Calculated properties

ZrRhP (space group Pnma, No. 62) was studied in r2SCAN, where its percent change of axes for 1 percent of volume (a) equals 0.39, its percent change of axes for 1 percent of volume (b) equals 0.31 and its percent change of axes for 1 percent of volume (c) equals 0.30.

Sr₄Fe₄O₁₁ (space group Cmmm, No. 65) was studied in r²SCAN+U, where its percent change of axes for 1 percent of volume (a) equals 0.42, its percent change of axes for 1 percent of volume (b) equals 0.28 and its percent change of axes for 1 percent of volume (c) equals 0.31.

Mn₅Ge₃ (space group P6₃/mcm, No. 193) was studied in r2SCAN, where its percent change of axes for 1 percent of volume (a) equals 0.32 and its percent change of axes for 1 percent of volume (c) equals 0.35.

SrMg₂Pd (space group Cmcm, No. 63) was studied in r2SCAN, where its percent change of axes for 1 percent of volume (a) equals 0.20, its percent change of axes for 1 percent of volume (b) equals 0.55 and its percent change of axes for 1 percent of volume (c) equals 0.25.

Within r2SCAN, SrCu₃O₄ (space group Cmmm, No. 65) is found to have a percent change of axes for 1 percent of volume (a) of 0.10, a percent change of axes for 1 percent of volume (b) of 0.09 and a percent change of axes for 1 percent of volume (c) of 0.81.

BaAg₂ (space group P6/mmm, No. 191) was studied in r2SCAN, where its percent change of axes for 1 percent of volume (a) equals 0.17 and its percent change of axes for 1 percent of volume (c) equals 0.67.

Within r2SCAN, Mn₂AlSi (space group I4/mmm, No. 139) is found to have a percent change of axes for 1 percent of volume (a) of 0.31 and a percent change of axes for 1 percent of volume (c) of 0.39.

HfVGe (space group P4/nmm, No. 129) was studied in r2SCAN, where its percent change of axes for 1 percent of volume (a) equals 0.36 and its percent change of axes for 1 percent of volume (c) equals 0.28.

SrPd₂Ge₂ (space group I4/mmm, No. 139) was studied in r2SCAN, where its percent change of axes for 1 percent of volume (a) equals 0.32 and its percent change of axes for 1 percent of volume (c) equals 0.36.

Within r²SCAN+U, NiSiO3 (space group C2/c) is found to have a percent change of axes for 1 percent of volume (a) of 0.18, a percent change of axes for 1 percent of volume (b) of 0.46 and a percent change of axes for 1 percent of volume (c) of 0.36.

Within r2SCAN, LaNiSn (space group Pnma, No. 62) is found to have a percent change of axes for 1 percent of volume (a) of 0.21, a percent change of axes for 1 percent of volume (b) of 0.27 and a percent change of axes for 1 percent of volume (c) of 0.52.

CrFeP (space group Pnma, No. 62) was studied in r2SCAN, where its percent change of axes for 1 percent of volume (a) equals 0.40, its percent change of axes for 1 percent of volume (b) equals 0.31 and its percent change of axes for 1 percent of volume (c) equals 0.29.

ZrSnO₄ (space group Cmmm, No. 65) was studied in r2SCAN, where its percent change of axes for 1 percent of volume (a) equals 0.40, its percent change of axes for 1 percent of volume (b) equals 0.40 and its percent change of axes for 1 percent of volume (c) equals 0.19.

LaIr2Si2 (space group I4/mmm) was studied in r2SCAN, where its percent change of axes for 1 percent of volume (a) equals 0.21 and its percent change of axes for 1 percent of volume (c) equals 0.57.

Ag₂PdF₆ (space group P4₂/mnm, No. 136) was studied in r2SCAN, where its percent change of axes for 1 percent of volume (a) equals 0.50 and its percent change of axes for 1 percent of volume (c) equals 0.00.

Sc₄Bi₃Te (space group Cmmm, No. 65) was studied in r²SCAN+rVV10, where its percent change of axes for 1 percent of volume (a) equals 0.33, its percent change of axes for 1 percent of volume (b) equals 0.34 and its percent change of axes for 1 percent of volume (c) equals 0.33.